PtLaSbO₆ (P312, No. 149), conduction electrons
functional: r2SCAN + spin-orbit coupling
S (900 K, doping 1e+18 cm⁻³): -819 uV/K
S (900 K, doping 1e+19 cm⁻³): -621 uV/K
S (900 K, doping 1e+20 cm⁻³): -423 uV/K
S (900 K, doping 1e+21 cm⁻³): -226 uV/K

CdAg₂SiS₄ (Pmn2₁, No. 31), holes
functional: HSE06 + spin-orbit coupling
S (900 K, doping 1e+18 cm⁻³): 688 uV/K
S (900 K, doping 1e+19 cm⁻³): 490 uV/K
S (900 K, doping 1e+20 cm⁻³): 296 uV/K
S (900 K, doping 1e+21 cm⁻³): 127 uV/K

La6Al2GeS14 (P3), holes
functional: r2SCAN + spin-orbit coupling
S (900 K, doping 1e+18 cm⁻³): 684 uV/K
S (900 K, doping 1e+19 cm⁻³): 487 uV/K
S (900 K, doping 1e+20 cm⁻³): 293 uV/K
S (900 K, doping 1e+21 cm⁻³): 124 uV/K

BiYO₄ (C2/c, No. 15), conduction electrons
functional: HSE06 + spin-orbit coupling
S (900 K, doping 1e+18 cm⁻³): -520 uV/K
S (900 K, doping 1e+19 cm⁻³): -324 uV/K
S (900 K, doping 1e+20 cm⁻³): -147 uV/K

Sn₃BaO₄ (P-62c, No. 190), holes
functional: r2SCAN + spin-orbit coupling
S (900 K, doping 1e+18 cm⁻³): 698 uV/K
S (900 K, doping 1e+19 cm⁻³): 500 uV/K
S (900 K, doping 1e+20 cm⁻³): 303 uV/K
S (900 K, doping 1e+21 cm⁻³): 120 uV/K

MgZnSe2 (P3m1), holes
functional: r2SCAN + spin-orbit coupling
S (900 K, doping 1e+18 cm⁻³): 700 uV/K
S (900 K, doping 1e+19 cm⁻³): 503 uV/K
S (900 K, doping 1e+20 cm⁻³): 308 uV/K
S (900 K, doping 1e+21 cm⁻³): 140 uV/K

TaCu₂AgSe₄ (P-42m, No. 111), holes
functional: r2SCAN + spin-orbit coupling
S (900 K, doping 1e+18 cm⁻³): 709 uV/K
S (900 K, doping 1e+19 cm⁻³): 512 uV/K
S (900 K, doping 1e+20 cm⁻³): 317 uV/K
S (900 K, doping 1e+21 cm⁻³): 148 uV/K

Ag2HgSnSeS3 (Cm), electrons
functional: r2SCAN + spin-orbit coupling
remark: The undoped crystal's own electrons and holes change the coefficient by 10 μV/K or more up to 10¹⁸ per cm³ at 600 K and up to 10¹⁹ at 900 K, and the second set's often at heavier doping and lower temperature too. Those values hang on the gap, and on giving electrons and holes the same relaxation time. r2SCAN usually makes a gap too narrow. HSE06 gives these bands a gap of 0.83 eV
S (900 K, doping 1e+18 cm⁻³): -104 uV/K
S (900 K, doping 1e+19 cm⁻³): -127 uV/K
S (900 K, doping 1e+20 cm⁻³): -74 uV/K